SnPb₂S₂Te (space group P3̄m1, No. 164), at 6 GPa by HSE06 => theoretical band gap 0.17 eV
Hf4AlSiC2 (space group P-6m2), on the lattice of Ti4AlSiC2 by HISS+SOC => theoretical band gap 0.00 eV